Calculated properties

AgAuNb2Se4 [P-3m1]; DFT (r2SCAN); interband absorption edge: 0.60 eV; αs (opaque sample): 62 %; luminous transmittance T_lum for a 10 nm thin film: 48 %; bandwidth of hyperbolic dispersion: 0.00 eV; average interband dielectric loss factor ε″ over the 800–2500 nm band: 8.7